Calculated properties

At the r²SCAN level, Mn substituting for Ir (14-fold site) in Zr3Ir4 (R-3) (1 in 16) shows a length of lattice vector a of 12.27 Å, a unit-cell parameter c of 5.626 Å, an average of the 14 shortest interatomic distances from the doping site of 2.973 Å and a change in average atomic volume of 0.376 %.